Calculated properties

c-BAs, (110) surface plane, 16.9 Å film by PBE+D3(BJ) => IP 5.07 eV
PbZnO2 in P4mm, sheet, 1 layer by r²SCAN+rVV10 (remark: doubtful) => IP 4.26 eV
ordered Ga₀.₅Al₀.₅As in Cm, (010) surface plane, 4.0 Å film by PBEsol => IP 5.46 eV
BiInS₃ in P2₁/m, (010) surface plane, 3.9 Å film by optB88-vdW => IP 5.95 eV